DFT results

- YZn2Al2 in I4/mmm, neutral Al vacancy, 25-atom cell, from the pure elements: PET-OMat-S (machine-learned potential) formation enthalpy 1.4 eV
- Pd6La2B in P-3m1, neutral Pd antisite on the La site, relative to the pure elements, supercell of 27 atoms: r2SCAN+SOC (remark: doubtful: it includes the strain energy of another functional's geometry) formation enthalpy 2.8 eV
- Ti2Ir2Au in P4/mbm, neutral Au-on-Ir antisite, 30-atom cell, from the pure elements: r²SCAN formation enthalpy 0.8 eV
- CoRh2Ru in P4/mmm, neutral Rh antisite on the Ru site, relative to the pure elements, supercell of 32 atoms: r²SCAN formation enthalpy -0.1 eV
- Ge11Si in Pm, neutral vacant Ge site (site 3 of 11), supercell of 48 atoms, under silicon-rich conditions: PBEsol (remark: doubtful) formation enthalpy 2.2 eV
- TlGeSbBr6 in P312, neutral Li in an interstitial position, relative to the pure elements, supercell of 27 atoms: r2SCAN+D3(BJ) formation enthalpy -0.9 eV
- MnCrSb2O8 in Cmmm, neutral Cr antisite on the Sb site, relative to the pure elements, supercell of 24 atoms: HSE06 (remark: not the ground state; doubtful: it includes the strain energy of another functional's geometry) formation enthalpy 0.3 eV
- Au4Cu3In in C2/m, neutral Cu-on-In antisite, 32-atom cell, from the pure elements: HSE06 (remark: doubtful: it includes the strain energy of another functional's geometry) formation enthalpy 0.4 eV
- Pb2UTeO8 in P21/c, neutral vacant O site (site 1 of 4), relative to the pure elements, supercell of 24 atoms: PBEsol formation enthalpy 3.0 eV
- Sc2AsSe in P4/mmm, neutral Se-on-Sc antisite (next to 4 As and 2 Se), 32-atom cell, from the pure elements: WC (remark: doubtful: it includes the strain energy of another functional's geometry) formation enthalpy 5.3 eV
- MoWZr2C4 in P2/m, neutral vacant Mo site, relative to the pure elements, supercell of 32 atoms: PET-MAD-S 1.6 (machine-learned potential) formation enthalpy 3.4 eV
- CaBaSbBr in R-3m, neutral Sb self-interstitial, relative to the pure elements, supercell of 32 atoms: PBEsol formation enthalpy 0.8 eV
- TlGeVCl6 in P312, neutral Li in an interstitial position, relative to the pure elements, supercell of 27 atoms: MACE-MPA-0 (machine-learned potential) formation enthalpy -2.2 eV
- Au4GeSb3 in Pm-3m, neutral Ge antisite on the Au site (next to 6 Sb), relative to the pure elements, supercell of 32 atoms: PET-MAD-S 1.6 (machine-learned potential) formation enthalpy 0.4 eV
- VTa2N3 in P-6m2, neutral vacant vanadium site, relative to the pure elements, supercell of 24 atoms: mBEEF (remark: doubtful: it includes the strain energy of another functional's geometry) formation enthalpy 3.9 eV
- SrCuBiS3 in Cmcm, neutral S vacancy (6-fold site), 36-atom cell, from the pure elements: PBEsol formation enthalpy 2.5 eV